Q: What does PET-OMat-S (machine-learned potential) give for Mn4P (#221) (remark: not the ground state; without LO-TO splitting)?
A: The maximum zone-center phonon frequency (no LO-TO splitting) is 533 cm-1.

Q: What does PET-OMAD-S (machine-learned potential) give for Zr3Sn3N8 (P-6)?
A: The cell volume per atom is 17 A^3/atom.

Task: estimate the GGA-PBE result for tetragonal perovskite BaTiO3 (+1.5% isotropic strain within the (001) plane).
Answer: calculated band gap 1.7 eV
In the lab, BaTiO3 (P4mm) shows a band gap of 3.3 eV (n-type).

Q: What does GGA-PBEsol give for Rb2MnTe2 (#72)?
A: The calculated band gap is 0.9 eV.

Q: What does GGA-PBEsol give for Co2Ni3Si10 (#139) (remark: without LO-TO splitting)?
A: The maximum zone-center phonon frequency (no LO-TO splitting) is 429 cm-1.

Task: estimate the SevenNet-l3i5 (machine-learned potential) result for CdZnO2 (P3m1) (-0.75% biaxial strain in the (10-10) plane).
Answer: strain energy per atom 0.700 meV/atom and mean biaxial stress (tension positive) -1.013 GPa

Q: What does revTPSS give for Al5PAs4 (R3m)?
A: The calculated band gap is 1.4 eV.

Task: estimate the GGA-PBE result for Bi2VAsO8 (#82) (+0.8% isotropic strain within the (110) plane) (remark: doubtful).
Answer: directionally averaged hole effective mass (harmonic mean) 1.148 m₀

Q: What does AM05 give for ZrGeSi2O8 (#35)?
A: The electron effective mass m* is 0.43 m₀.

Q: What does GGA-PBE give for ZnSiN2 (#156) (+1% [0001] uniaxial strain)?
A: The strain energy per atom is 1.062 meV/atom and the uniaxial stress σ (positive in tension) is 3.099 GPa.

Task: estimate the r²SCAN result for SrAlP (#129).
Answer: cell volume per atom 27 A^3/atom

Q: What does GGA-PBEsol give for WC-type CrC (-2% isotropic strain within the (0001) plane)?
A: The cell parameter a is 2.619 Å, the cell length c is 2.629 Å, the mass per unit volume is 6.808 g/cc, the mean NN distance is 2.003 Å, the minimum first-shell distance around Cr is 2.003 Å and the first-shell Cr bond distance (max.) is 2.003 Å.